First-principles data

| Crystal | Symmetry | Functional | Result |
|---|---|---|---|
| La2Sb4Zn | P-4m2 | r2SCAN+rVV10 | magnetic moment per atom 0.00 μ_B/atom |
| Ni4Si2Zr | P4_2/mnm | r2SCAN | theoretical density 7.27 g/cm^3; energy relative to competing phases 45 meV/atom; E_coh 5.47 eV/atom; DOS(E_F) 0.70 per eV per atom |